Computed values

With hybrid DFT (HSE06), we obtain for Al₂RbKGe₂O₈ (space group P3) (under biaxial strain of +3% in the (0001) plane, other dimensions fixed) a calculated bandgap of 5.14 eV.